DFT results

- MnMo$_2$WB$_4$ (space group No. 38): DFT-r2SCAN largest atomic moment 2.63 μB, magnetisation 0.35 T, size of the spin polarisation at Fermi level 5 %, lead of parallel spins over the best other order 8 meV per magnetic atom
- MgCaBa (space group No. 107): DFT-r2SCAN (remark: the magnetic order is undecided) largest atomic moment 0.03 μB, magnetisation 0.01 T, size of the spin polarisation at Fermi level 21 %, lead of parallel spins over the best other order 2 meV per magnetic atom
- TaBa$_3$O$_6$ (space group No. 12): DFT-r2SCAN (remark: the magnetic order is undecided) largest atomic moment 0.25 μB, magnetisation 0.07 T, size of the spin polarisation at Fermi level 100 %, lead of parallel spins over the best other order 1 meV per magnetic atom
- Fe4Si (space group I4/m): DFT-r2SCAN largest atomic moment 2.62 μB, magnetisation 2.01 T, size of the spin polarisation at Fermi level 26 %, lead of parallel spins over the best other order 154 meV per magnetic atom
- Mn$_7$Si$_3$O$_{14}$ (space group No. 4): DFT-r2SCAN largest atomic moment 4.21 μB, magnetisation 0.00 T, lead of parallel spins over the best other order -19 meV per magnetic atom
- NiCu$_2$SiO$_5$ (space group No. 15): r2SCAN+U largest atomic moment 1.69 μB, magnetisation 0.00 T, lead of parallel spins over the best other order -38 meV per magnetic atom
- TiNiPr$_2$O$_6$ (space group No. 14): r2SCAN+U (remark: 4f moments left out) largest atomic moment 1.69 μB, magnetisation 0.00 T, lead of parallel spins over the best other order -5 meV per magnetic atom
- HfSc$_3$O (space group No. 123): r2SCAN+rVV10 largest atomic moment 0.91 μB, magnetisation 0.00 T, size of the spin polarisation at Fermi level 0.00 %, lead of parallel spins over the best other order -63 meV per magnetic atom
- Al$_{16}$Rh$_7$Zr$_6$ (space group No. 225): DFT-r2SCAN (remark: the magnetic order is undecided) largest atomic moment 0.17 μB, magnetisation 0.06 T, size of the spin polarisation at Fermi level 9 %
- Sc2HCl2 (space group C2/m): DFT-r2SCAN (remark: the magnetic order is undecided) largest atomic moment 0.15 μB, magnetisation 0.08 T, size of the spin polarisation at Fermi level 68 %, lead of parallel spins over the best other order 0.0 meV per magnetic atom
- Ti$_2$Ce$_5$O$_{12}$ (space group No. 12): DFT-r2SCAN (remark: the magnetic order is undecided) largest atomic moment 0.85 μB, magnetisation 0.17 T, size of the spin polarisation at Fermi level 99 %, lead of parallel spins over the best other order 1 meV per magnetic atom
- GaFe$_3$Ta$_2$ (space group No. 194): DFT-r2SCAN largest atomic moment 2.23 μB, magnetisation 0.00 T, size of the spin polarisation at Fermi level 0.00 %, lead of parallel spins over the best other order -21 meV per magnetic atom
- CeB$_2$O$_4$Cl (space group No. 2): HSE06+D3 largest atomic moment 0.94 μB, magnetisation 0.11 T, lead of parallel spins over the best other order 0.0 meV per magnetic atom
- CoFe$_4$V (space group No. 156): DFT-r2SCAN largest atomic moment 2.80 μB, magnetisation 1.63 T, size of the spin polarisation at Fermi level 12 %
- MoZn2Ga (space group P4/mmm): DFT-r2SCAN (remark: the magnetic order is undecided) largest atomic moment 0.47 μB, magnetisation 0.11 T, size of the spin polarisation at Fermi level 51 %, lead of parallel spins over the best other order 0.0 meV per magnetic atom
- La4AgTe3 (space group Pm-3m): DFT-r2SCAN largest atomic moment 0.15 μB, magnetisation 0.06 T, size of the spin polarisation at Fermi level 43 %, lead of parallel spins over the best other order 6 meV per magnetic atom
- ZnLa$_3$Ge$_3$ (space group No. 44): DFT-r2SCAN (remark: the magnetic order is undecided) largest atomic moment 0.18 μB, magnetisation 0.00 T, size of the spin polarisation at Fermi level 0.00 %, lead of parallel spins over the best other order -4 meV per magnetic atom
- VK$_2$F$_5$ (space group No. 123): DFT-r2SCAN largest atomic moment 1.51 μB, magnetisation 0.00 T, lead of parallel spins over the best other order -20 meV per magnetic atom
- CrV$_3$C (space group No. 12): DFT-r2SCAN largest atomic moment 1.00 μB, magnetisation 0.00 T, size of the spin polarisation at Fermi level 0.00 %, lead of parallel spins over the best other order -11 meV per magnetic atom
- Ni$_2$Gd$_2$O$_5$ (space group No. 123): DFT-r2SCAN (remark: the magnetic order is undecided) largest atomic moment 6.96 μB, magnetisation 0.00 T, lead of parallel spins over the best other order -22 meV per magnetic atom
- NiSb2O4 (space group P42/mbc): DFT-r2SCAN largest atomic moment 1.65 μB, magnetisation 0.00 T, lead of parallel spins over the best other order -11 meV per magnetic atom
- WTiNiO$_6$ (space group No. 102): r2SCAN+U largest atomic moment 1.69 μB, magnetisation 0.00 T, lead of parallel spins over the best other order -4 meV per magnetic atom
- V$_2$In$_2$O$_7$ (space group No. 227): DFT-r2SCAN (remark: the magnetic order is undecided) largest atomic moment 0.80 μB, magnetisation 0.20 T, lead of parallel spins over the best other order 1 meV per magnetic atom
- Mg4MnTiO8 (space group P2/m): r2SCAN+U largest atomic moment 2.55 μB, magnetisation 0.00 T, lead of parallel spins over the best other order -6 meV per magnetic atom